Calculated properties

Calculations on NH2O⁻ attack on GeH2(SiH3)–H (molecular model of SiGe) in water with rupture of the Ge–H bond (3 further explicit waters, etchant at 1 mol/L, associative path) with ωB97M-V/C-PCM//B3LYP-D4 (remark: this method missed its lab check; the change with temperature is unreliable; ωB97M-V's barriers for Ge and SiGe are far above those from measured etch rates) yield a base-10 logarithm of the per-bond Eyring rate in s⁻¹ at 80 °C and an etchant concentration of 1 mol L⁻¹ of -6.0. With LC-ωPBE-D3(BJ)/SMD//B3LYP-D4, we obtain for OH⁻ attack on the Si-C bond of SiH-CH2 at one corner of cage Si4(CH2)6, the remaining corners capped with H, in water (cluster model of SiC) (3 further explicit waters, etchant at 1 mol/L, direct path with no adduct) (remark: this method missed its lab check; the change with temperature is unreliable) a base-10 logarithm of the per-bond Eyring rate in s⁻¹ at 80 °C and an etchant concentration of 1 mol L⁻¹ of -10.3. Calculations on the aqueous cleavage of the Ti-O bond of Ti(OH)3-OTi(OH)3 (a cluster model of TiO2) by water (6 further explicit waters, in pure water, hydrolysis) with ωB97M-V/C-PCM//B3LYP-D4 (remark: this method missed its lab check; the change with temperature is unreliable; the metal has fewer neighbors than in many solids, so may react far more easily than its film; the metal may hold too few waters; ωB97M-V's barriers on metals are below measured ones; forms with a further bridge, which can be much lower, were left out) yield a per-bond log10 TST rate (rate in s⁻¹) in water alone at T = 80 °C of 6.4 and a per-bond log10 TST rate (rate in s⁻¹) in water alone at T = 160 °C of 5.6. Calculations on the aqueous oxidation of the Si-Ge bond of Si(OH)2-Ge on an edge of a ten-atom cage cut from silicon and capped with H, as on a (100) face, with Si elsewhere (a cluster model of SiGe) by peracetic acid (3 further explicit waters, etchant at 1 mol/L, multistep oxidation) with r2SCAN-D4/SMD//B3LYP-D4 (remark: this method missed its lab check; the change with temperature is unreliable; ωB97M-V's barriers for Ge and SiGe are far above those from measured etch rates) yield a base-10 logarithm of the per-bond Eyring rate in s⁻¹ at 80 °C and an etchant concentration of 1 mol L⁻¹ of 3.1. Calculations on water attack facilitated by H3PO4(aq) on the SiN_x model cluster Si(OH)3-NHSiF3 with rupture of the Si–N bond (3 further explicit waters, etchant at 1 mol/L, associative path) with LC-ωPBE-D3(BJ)/SMD//B3LYP-D4 (remark: this method missed its lab check; the change with temperature is unreliable; ωB97M-V's Si-N barriers are far below those from measured etch rates) yield a base-10 logarithm of the per-bond Eyring rate in s⁻¹ at 80 °C and an etchant concentration of 1 mol L⁻¹ of 0.2 and a base-10 logarithm of the per-bond Eyring rate in s⁻¹ at 160 °C and an etchant concentration of 1 mol L⁻¹ of 0.4. With LC-ωPBE-D3(BJ)/SMD//B3LYP-D4, we obtain for the wet-etch step in which aqueous F⁻ together with NH4⁺ breaks the Si-N bond of Si(CH3)2(NH2)-NHSiH3 (cluster model for SiCN) (3 further explicit waters, etchant at 1 mol/L, its parts already together, associative path) (remark: this method missed its lab check; the change with temperature is unreliable; ωB97M-V's Si-N barriers are far below those from measured etch rates) a log10 of the pseudo-first-order Eyring rate constant per bond in s⁻¹ at 80 °C and 1 mol/L preassociated etchant of 1.2. With r2SCAN-D4/SMD//B3LYP-D4, we obtain for neutral Sc–O bond hydrolysis in ScCl2(H2O)–OSc(OH)2(H2O) (Sc2O3 cluster model) in water (3 further explicit waters, in pure water, hydrolysis) (remark: this method missed its lab check; the change with temperature is unreliable; the metal has fewer neighbors than in many solids, so may react far more easily than its film; the metal may hold too few waters; ωB97M-V's barriers on metals are below measured ones; forms with a further bridge, which can be much lower, were left out) a per-bond log10 TST rate (rate in s⁻¹) in water alone at T = 80 °C of 5.3 and a per-bond log10 TST rate (rate in s⁻¹) in water alone at T = 160 °C of 6.4. With r2SCAN-D4/SMD//B3LYP-D4, we obtain for the aqueous oxidation of the Si-Si bond of Si(OH)3-SiH2SiH3 (a cluster model of silicon) by H2O2 (3 further explicit waters, etchant at 1 mol/L, multistep oxidation) (remark: this method missed its lab check; the change with temperature is unreliable) a base-10 logarithm of the per-bond Eyring rate in s⁻¹ at 80 °C and an etchant concentration of 1 mol L⁻¹ of 3.1. Calculations on the aqueous cleavage of the W-O bond of WO2(OH)-OWO2OH (a cluster model of WO3) by OH⁻ (1 further explicit water, etchant at 1 mol/L, hydrolysis) with PBE0-D3(BJ)/SMD//B3LYP-D4 (remark: this method missed its lab check; the change with temperature is unreliable; the metal has fewer neighbors than in many solids, so may react far more easily than its film; the metal may hold too few waters; with so few waters the barrier may be far off; ωB97M-V's barriers on metals are below measured ones; forms with a further bridge, which can be much lower, were left out) yield a base-10 logarithm of the per-bond Eyring rate in s⁻¹ at 80 °C and an etchant concentration of 1 mol L⁻¹ of 10.2. Calculations on Ti-N bond breaking by aqueous HBr etchant on surface-oxidized Ti nitride (surface cluster model Ti(OH)3-NHTi(OH)3) (3 further explicit waters, etchant at 1 mol/L, its parts already together, a path on which the metal first binds the new group) with ωB97M-V/C-PCM//B3LYP-D4 (remark: this method missed its lab check; the change with temperature is unreliable; rough, as its top isn't a saddle; the metal has fewer neighbors than in many solids, so may react far more easily than its film; the metal may hold too few waters; ωB97M-V's barriers on metals are below measured ones; forms with a further bridge, which can be much lower, were left out) yield a log10 of the pseudo-first-order Eyring rate constant per bond in s⁻¹ at 80 °C and 1 mol/L preassociated etchant of 8.3. Calculations on oxidative attack by H2O2 on the Si–H bond of SiH(OH)2-H in water (3 further explicit waters, etchant at 1 mol/L, one-step oxidation) with DLPNO-CCSD(T)/CBS//B3LYP-D4 plus ωB97M-V/SMD solvation (remark: this method missed its lab check; the change with temperature is unreliable) yield a base-10 logarithm of the per-bond Eyring rate in s⁻¹ at 80 °C and an etchant concentration of 1 mol L⁻¹ of -6.4. Calculations on the cleavage of the Ge–Ge bond in Ge(OH)F2-GeH3 (Ge cluster model) by F⁻ in aqueous solution (3 further explicit waters, etchant at 1 mol/L, associative path) with ωB97M-V/C-PCM//B3LYP-D4 (remark: this method missed its lab check; the change with temperature is unreliable; B3LYP-D4 and ωB97M-V disagree, so the saddle may be misplaced; ωB97M-V's barriers for Ge and SiGe are far above those from measured etch rates) yield a base-10 logarithm of the per-bond Eyring rate in s⁻¹ at 80 °C and an etchant concentration of 1 mol L⁻¹ of -7.3. With r2SCAN-D4/SMD//B3LYP-D4, we obtain for the Si-O bond-breaking step in wet etching of Al silicate by aqueous H3PO4 (cluster model Si(OH)3-OAl(OH)2(H2O)) (3 further explicit waters, etchant at 1 mol/L, associative path) (remark: this method missed its lab check; the change with temperature is unreliable; the metal has fewer neighbors than in many solids, so may react far more easily than its film; the metal may hold too few waters; forms with a further bridge, which can be much lower, were left out) a base-10 logarithm of the per-bond Eyring rate in s⁻¹ at 80 °C and an etchant concentration of 1 mol L⁻¹ of 3.0 and a base-10 logarithm of the per-bond Eyring rate in s⁻¹ at 160 °C and an etchant concentration of 1 mol L⁻¹ of 4.7. With PBE0-D3(BJ)/SMD//B3LYP-D4, we obtain for the Al-N hydrolysis step in acidic wet etching of AlN (modeled by the AlF2(H2O)-NHAl(OH)2(H2O) cluster) with aqueous H3O⁺ (3 further explicit waters, etchant at 1 mol/L, hydrolysis) (remark: this method missed its lab check; the change with temperature is unreliable; the metal has fewer neighbors than in many solids, so may react far more easily than its film; the metal may hold too few waters; ωB97M-V's barriers on metals are below measured ones; forms with a further bridge, which can be much lower, were left out) a base-10 logarithm of the per-bond Eyring rate in s⁻¹ at 80 °C and an etchant concentration of 1 mol L⁻¹ of 4.0 and a base-10 logarithm of the per-bond Eyring rate in s⁻¹ at 160 °C and an etchant concentration of 1 mol L⁻¹ of 4.6. With r2SCAN-D4/SMD//B3LYP-D4, we obtain for the Si(OH)2F-NHSiH3 + 2 HF reaction in water (Si–N cleavage, silicon nitride cluster model) (3 further explicit waters, etchant at 1 mol/L, its parts already together, associative path) (remark: this method missed its lab check; the change with temperature is unreliable; ωB97M-V's Si-N barriers are far below those from measured etch rates) a log10 of the pseudo-first-order Eyring rate constant per bond in s⁻¹ at 80 °C and 1 mol/L preassociated etchant of 5.7. Calculations on the aqueous cleavage of the Hf-O bond of Hf(OH)3-OY(OH)2(H2O) (a cluster model of doped or mixed HfO2) by water (3 further explicit waters, in pure water, hydrolysis) with ωB97M-V/C-PCM//B3LYP-D4 (remark: this method missed its lab check; the change with temperature is unreliable; the metal has fewer neighbors than in many solids, so may react far more easily than its film; the metal may hold too few waters; ωB97M-V's barriers on metals are below measured ones; forms with a further bridge, which can be much lower, were left out) yield a per-bond log10 TST rate (rate in s⁻¹) in water alone at T = 80 °C of 6.9 and a per-bond log10 TST rate (rate in s⁻¹) in water alone at T = 160 °C of 8.2. With LC-ωPBE-D3(BJ)/SMD//B3LYP-D4, we obtain for the aqueous cleavage of the Si-O bond of Si(OH)3-OAl(OH)2(H2O) (a cluster model of a silicate of Al) by HF2⁻ (3 further explicit waters, etchant at 1 mol/L, associative path) (remark: this method missed its lab check; the metal has fewer neighbors than in many solids, so may react far more easily than its film; the metal may hold too few waters; forms with a further bridge, which can be much lower, were left out) a base-10 logarithm of the per-bond Eyring rate in s⁻¹ at 25 °C and an etchant concentration of 1 mol L⁻¹ of 2.5. Calculations on H3O⁺-promoted hydrolysis in water of the Hf-O bond in HfF3-OSi(OH)3, a cluster model of hafnium silicate (3 further explicit waters, etchant at 1 mol/L, hydrolysis) with PBE0-D3(BJ)/SMD//B3LYP-D4 (remark: this method missed its lab check; the change with temperature is unreliable; B3LYP-D4 and ωB97M-V disagree, so the saddle may be misplaced; the metal has fewer neighbors than in many solids, so may react far more easily than its film; the metal may hold too few waters; ωB97M-V's barriers on metals are below measured ones; forms with a further bridge, which can be much lower, were left out) yield a base-10 logarithm of the per-bond Eyring rate in s⁻¹ at 80 °C and an etchant concentration of 1 mol L⁻¹ of 8.2 and a base-10 logarithm of the per-bond Eyring rate in s⁻¹ at 160 °C and an etchant concentration of 1 mol L⁻¹ of 9.1. With ωB97M-V/C-PCM//B3LYP-D4, we obtain for the aqueous oxidation of the Ge-Ge bond of GeH3-GeH3 (a cluster model of germanium) by H2SO5 (3 further explicit waters, etchant at 1 mol/L, its parts already together, one-step oxidation) (remark: this method missed its lab check; the change with temperature is unreliable; B3LYP-D4 and ωB97M-V disagree, so the saddle may be misplaced; probably too high, as this functional overestimates saddles with a long O-O bond; ωB97M-V's barriers for Ge and SiGe are far above those from measured etch rates) a log10 of the pseudo-first-order Eyring rate constant per bond in s⁻¹ at 80 °C and 1 mol/L preassociated etchant of -13.2 and a log10 of the pseudo-first-order Eyring rate constant per bond in s⁻¹ at 130 °C and 1 mol/L preassociated etchant of -10.9. Calculations on the aqueous cleavage of the Si-O bond of Si(OH)2-O in the ring Si(OH)2O(SiH2O)3 (a cluster model of SiO2) by HF with H3PO4 (3 further explicit waters, etchant at 1 mol/L, its parts already together, associative path) with PBE0-D3(BJ)/SMD//B3LYP-D4 (remark: this method missed its lab check; the change with temperature is unreliable) yield a log10 of the pseudo-first-order Eyring rate constant per bond in s⁻¹ at 80 °C and 1 mol/L preassociated etchant of 2.1 and a log10 of the pseudo-first-order Eyring rate constant per bond in s⁻¹ at 160 °C and 1 mol/L preassociated etchant of 2.0. Calculations on the aqueous cleavage of the Si-H bond of Si(SiH3)3-H (a cluster model of silicon) by OH⁻ (1 further explicit water, etchant at 1 mol/L, associative path) with DLPNO-CCSD(T)/CBS//B3LYP-D4 plus ωB97M-V/SMD solvation (remark: this method missed its lab check; the change with temperature is unreliable; with so few waters the barrier may be far off) yield a base-10 logarithm of the per-bond Eyring rate in s⁻¹ at 80 °C and an etchant concentration of 1 mol L⁻¹ of 2.9. With r2SCAN-D4/SMD//B3LYP-D4, we obtain for the Zr-O hydrolysis step in acidic wet etching of ZrO2 (modeled by the Zr(OH)3-OZr(OH)3 cluster) with aqueous H3O⁺ (3 further explicit waters, etchant at 1 mol/L, hydrolysis) (remark: this method missed its lab check; the change with temperature is unreliable; the metal has fewer neighbors than in many solids, so may react far more easily than its film; the metal may hold too few waters; ωB97M-V's barriers on metals are below measured ones; forms with a further bridge, which can be much lower, were left out) a base-10 logarithm of the per-bond Eyring rate in s⁻¹ at 80 °C and an etchant concentration of 1 mol L⁻¹ of 5.9 and a base-10 logarithm of the per-bond Eyring rate in s⁻¹ at 160 °C and an etchant concentration of 1 mol L⁻¹ of 7.0. Calculations on aqueous-phase scission of the cadmium–selenium bond in Cd(OH)(H2O)2-SeH (a molecular model for CdSe) by HF (3 further explicit waters, etchant at 1 mol/L, a path on which the metal first binds the new group) with LC-ωPBE-D3(BJ)/SMD//B3LYP-D4 (remark: this method missed its lab check; the change with temperature is unreliable; the metal has fewer neighbors than in many solids, so may react far more easily than its film; the metal may hold too few waters; ωB97M-V's barriers on metals are below measured ones) yield a base-10 logarithm of the per-bond Eyring rate in s⁻¹ at 80 °C and an etchant concentration of 1 mol L⁻¹ of 3.2. Calculations on aqueous-phase scission of the tantalum–oxygen bond in TaO(OH)2-OTaO(OH)2 (a molecular model for Ta2O5) by HCl (3 further explicit waters, etchant at 1 mol/L, its parts already together, a path on which the metal first binds the new group) with LC-ωPBE-D3(BJ)/SMD//B3LYP-D4 (remark: this method missed its lab check; the change with temperature is unreliable; rough, as its top isn't a saddle; the metal has fewer neighbors than in many solids, so may react far more easily than its film; the metal may hold too few waters; ωB97M-V's barriers on metals are below measured ones; forms with a further bridge, which can be much lower, were left out) yield a log10 of the pseudo-first-order Eyring rate constant per bond in s⁻¹ at 80 °C and 1 mol/L preassociated etchant of 2.8. Calculations on the aqueous cleavage of the Si-Si bond of Si(OH)-Si at a corner of a ten-atom cage cut from silicon and capped with H, as on a (111) face (a cluster model of silicon) by HF with H3O⁺ (3 further explicit waters, etchant at 1 mol/L, its parts already together, associative path) with r2SCAN-D4/SMD//B3LYP-D4 (remark: this method missed its lab check; the change with temperature is unreliable; a lower path may exist) yield a log10 of the pseudo-first-order Eyring rate constant per bond in s⁻¹ at 80 °C and 1 mol/L preassociated etchant of -4.8. With ωB97M-V/C-PCM//B3LYP-D4, we obtain for the aqueous oxidation of the Si-As bond of SiF3-AsH2 (a cluster model of arsenic-doped silicon) by HO2⁻ (3 further explicit waters, etchant at 1 mol/L, multistep oxidation) (remark: this method missed its lab check; the change with temperature is unreliable) a base-10 logarithm of the per-bond Eyring rate in s⁻¹ at 80 °C and an etchant concentration of 1 mol L⁻¹ of 6.1. With r2SCAN-D4/SMD//B3LYP-D4, we obtain for the aqueous cleavage of the Si-Ge bond of SiH2(GeH3)-GeH3 (a cluster model of SiGe) by HF (4 further explicit waters, etchant at 1 mol/L, associative path) (remark: this method missed its lab check; the change with temperature is unreliable; a structure keeps a stray imaginary mode; ωB97M-V's barriers for Ge and SiGe are far above those from measured etch rates) a base-10 logarithm of the per-bond Eyring rate in s⁻¹ at 80 °C and an etchant concentration of 1 mol L⁻¹ of -2.5. Calculations on the aqueous cleavage of the Ta-N bond of TaO(OH)2-NHTaO(OH)2 (a cluster model of the oxidised surface of a nitride of Ta) by H3PO4 (3 further explicit waters, etchant at 1 mol/L, a path on which the metal first binds the new group) with PBE0-D3(BJ)/SMD//B3LYP-D4 (remark: this method missed its lab check; the change with temperature is unreliable; another path, with a much lower barrier, may be taken instead; rough, as its top isn't a saddle; the metal has fewer neighbors than in many solids, so may react far more easily than its film; the metal may hold too few waters; ωB97M-V's barriers on metals are below measured ones; forms with a further bridge, which can be much lower, were left out) yield a base-10 logarithm of the per-bond Eyring rate in s⁻¹ at 80 °C and an etchant concentration of 1 mol L⁻¹ of 7.3 and a base-10 logarithm of the per-bond Eyring rate in s⁻¹ at 160 °C and an etchant concentration of 1 mol L⁻¹ of 8.5. With r2SCAN-D4/SMD//B3LYP-D4, we obtain for Si–Ge bond oxidation in Si(GeH3)(OH)2-GeH3 (SiGe cluster model) by aqueous H2O2 (4 further explicit waters, etchant at 1 mol/L, multistep oxidation) (remark: this method missed its lab check; the change with temperature is unreliable; ωB97M-V's barriers for Ge and SiGe are far above those from measured etch rates) a base-10 logarithm of the per-bond Eyring rate in s⁻¹ at 80 °C and an etchant concentration of 1 mol L⁻¹ of 3.4. Calculations on Al–N bond oxidation in Al(OH)2(H2O)-NH2 (AlN cluster model) by aqueous H2O2 (3 further explicit waters, etchant at 1 mol/L, multistep oxidation) with PBE0-D3(BJ)/SMD//B3LYP-D4 (remark: this method missed its lab check; the change with temperature is unreliable; the metal has fewer neighbors than in many solids, so may react far more easily than its film; the metal may hold too few waters; ωB97M-V's barriers on metals are below measured ones) yield a base-10 logarithm of the per-bond Eyring rate in s⁻¹ at 80 °C and an etchant concentration of 1 mol L⁻¹ of -8.6. Calculations on the aqueous cleavage of the Si-N bond of Si(NHSiH3)2(NH2)-NHSiH3 (a cluster model of silicon nitride) by HF2⁻ with NH4⁺ (3 further explicit waters, etchant at 1 mol/L, its parts already together, associative path) with r2SCAN-D4/SMD//B3LYP-D4 (remark: this method missed its lab check; the change with temperature is unreliable; probably overstates the barrier, as another protonated group would leave first; ωB97M-V's Si-N barriers are far below those from measured etch rates) yield a log10 of the pseudo-first-order Eyring rate constant per bond in s⁻¹ at 80 °C and 1 mol/L preassociated etchant of 6.2. Calculations on the aqueous cleavage of the Ge-O bond of Ge(GeH3)(OH)2-OGeH3 (a cluster model of germanium's native oxide) by water (3 further explicit waters, in pure water, associative path) with LC-ωPBE-D3(BJ)/SMD//B3LYP-D4 (remark: this method missed its lab check; the change with temperature is unreliable) yield a per-bond log10 TST rate (rate in s⁻¹) in water alone at T = 80 °C of -2.3 and a per-bond log10 TST rate (rate in s⁻¹) in water alone at T = 160 °C of -1.4.